Calculated properties

WMo in Cmme, orthorhombic, (010) in-plane biaxial strain of +2% by GGA-PBE -> average volume per atom 16.3 Å³ per atom
Sn4Ge3Si5 in Cm, monoclinic, (100) in-plane biaxial strain of +2% by SevenNet-l3i5 (machine-learned potential) -> average volume per atom 27.9 Å³ per atom